Simulation summary

According to SevenNet-l3i5 (machine-learned potential), Mg4TaNbN6 (space group Cm) (at 2.5 GPa) has a volume of 12.3 A^3/atom.
At the PBEsol level, AgZnAsO₄ (space group I4̄) shows an enthalpy of formation of -1.09 eV per atom.
At the MACE-MPA-0 (machine-learned potential) level, TaCoGe (space group P4/nmm) shows a volume of 14.4 A^3/atom.
According to PBEsol, CsRbH2Cl4 (space group I422) has a lowest optical-branch frequency at the BZ center (negative for an imaginary mode) of 38.12 cm^-1, an average high-frequency dielectric constant of 2.558, an isotropically averaged refractive index n(λ → ∞) of 1.599 and a refractive index difference n_e − n_o of -0.108.
At the HSE06 level, Al2SiS (space group I-42d) (+2% uniaxial strain along [100], other dimensions held) shows a calculated energy gap of 1.82 eV.
At the r²SCAN+rVV10 level, ZrV2CN2 (space group Imm2) shows a volume of 10.0 A^3/atom.
At the r2SCAN level, ZrSnO4 (space group I41/amd) shows a volume of 13.2 A^3/atom.
At the MACE-MPA-0 (machine-learned potential) level, CsRbK2MgAs2 (space group R3m) shows an enthalpy of formation of -0.36 eV per atom.
At the MVS level, SnGe2Si5 (space group Pmm2) shows a calculated minimum direct energy gap of 0.749 eV.
At the PBEsol level, K₃VO₄ (potassium orthovanadate) (space group I4̄2m) (remark: without LO-TO splitting) shows a top zone-centre optical mode of 815 cm^-1.
According to HSE06+D3(BJ), 1T-zirconium ditelluride (+2% uniaxial strain along [11-20]) has a volume of 28.1 A^3/atom.
According to HSE06, ScGa2 (space group P6/mmm) (remark: doubtful: it includes the strain energy of another functional's geometry) has an enthalpy of formation of -0.61 eV per atom.
According to r²SCAN+D3(BJ), ordered Bi₂Te₁.₅S₁.₅ (space group Pmn2₁) has a volume of 31.4 A^3/atom.
According to optB88-vdW, VOsPt2 (space group P4/mmm) has a magnetic moment per atom of 0.07 μB per atom.
At the GFN1-xTB (tight binding) level, AlB3N4 (space group Pm) (-0.5% uniaxial strain along [001]) shows a volume of 8.0 A^3/atom.
At the HSE06 level, LuZnAsO (space group P4/nmm) shows a calculated minimum direct energy gap of 1.776 eV.